Mg2Zn [P-62m] / revPBE / ΔEf -0.02 eV per atom
F2GeI2Pb [R-3m] / rev-vdW-DF2 / ΔEf -1.31 eV per atom
Ag3Au3Sn2 [Pmm2] / DFT-PBEsol (remark: doubtful: it includes the strain energy of another functional's geometry) / ΔEf -0.04 eV per atom
normal spinel O4SnZn2 / MACE-MPA-0 (machine-learned potential) / ΔEf -1.56 eV per atom